Crystal & System & Functional & Remark & Defect level (+2/0) above E$_{V}$ of 4H-SiC [eV] & Defect level (+1/0) above E$_{V}$ of 4H-SiC [eV] & Defect level (0/-1) above E$_{V}$ of 4H-SiC [eV] & Defect level (0/-2) above E$_{V}$ of 4H-SiC [eV] \\
\hline
regular C-C bond with added 2 H near the interface of SiO2 on the polar faces of 4H-SiC (model 4) & distance from interface 1 1.1 Å, within 4H-SiC, (0001) Si-face in contact with SiO$_{2}$ & TASK & one site in one model; one charge is only metastable; the defect moves or rebonds away from this site; the same calculation in HSE06 missed its lab check & -0.16 & -0.85 & 4.08 & 3.16 \\